Simulation summary

We ran LAK on r2SCAN geometries on an O atom (neighbours Ga at 1.92 Å (which has 5 O), Zn at 1.96 Å (4 O), In at 2.09 Å (4 O); 2.94 Å from the defect) at an O vacancy with one H 3.5 Å away (charge 0; as H on metal; the missing O was bonded to 3 In; the metals nearest to the vacant site are In at 2.0 Å, In at 2.3 Å, In at 2.5 Å, In at 2.8 Å and Zn at 3.4 Å) in amorphous In-Ga-Zn-O (In:Ga:Zn = 5:1:6) (remark: not checked against measurements; a learned potential made the glass; it may ionize in a larger cell; this form is never the stable one in HSE06) and found that its Fermi contact coupling A_iso of ¹⁷O is -33.0 MHz, its smallest-magnitude principal component of the oxygen-17 hyperfine interaction is -24.2 MHz, its intermediate-magnitude principal value of the ¹⁷O hyperfine tensor is -24.4 MHz and its ¹⁷O hyperfine coupling Azz (largest-magnitude principal value) is -50.5 MHz. We ran LAK on r2SCAN geometries on an O atom (neighbours Ga at 2.01 Å (which has 5 O), In at 2.15 Å (7 O), In at 2.16 Å (5 O), In at 2.49 Å (4 O); 4.29 Å from the defect) at an O vacancy holding one H (charge 0; as H on metal; the missing O was bonded to 1 In, 1 Ga and 1 Zn; nearest metals Ga at 1.7 Å, Zn at 2.2 Å, In at 2.3 Å, Ga at 2.8 Å and Ga at 3.3 Å) in amorphous InGaZnO4 with a low mass density of 5.53 g cm⁻³ (remark: not checked against measurements; a learned potential made the glass; it may ionize in a larger cell; this form is never the stable one in HSE06) and found that its Fermi contact coupling A_iso of ¹⁷O is -81.0 MHz, its smallest-magnitude principal component of the oxygen-17 hyperfine interaction is -73.0 MHz, its intermediate-magnitude principal value of the ¹⁷O hyperfine tensor is -74.0 MHz and its ¹⁷O hyperfine coupling Azz (largest-magnitude principal value) is -95.0 MHz. When an O atom (neighbours Ga at 1.84 Å (which has 4 O), Ga at 1.85 Å (3 O), Zn at 1.97 Å (4 O); 3.22 Å from the defect) at an O vacancy holding one H (charge 0; as H on metal; the missing O was bonded to 2 Ga and 1 Zn; nearest metals Ga at 1.8 Å, Ga at 1.9 Å, Zn at 2.1 Å, Zn at 3.5 Å and In at 3.7 Å) in amorphous In-Ga-Zn-O (In:Ga:Zn = 1:4:1) is calculated with LAK on r2SCAN geometries (remark: not checked against measurements; a learned potential made the glass; it may ionize in a larger cell; this form is never the stable one in HSE06), the Fermi contact coupling A_iso of ¹⁷O is -67.9 MHz, the smallest-magnitude principal component of the oxygen-17 hyperfine interaction is -55.7 MHz, the intermediate-magnitude principal value of the ¹⁷O hyperfine tensor is -55.9 MHz and the ¹⁷O hyperfine coupling Azz (largest-magnitude principal value) is -91.9 MHz.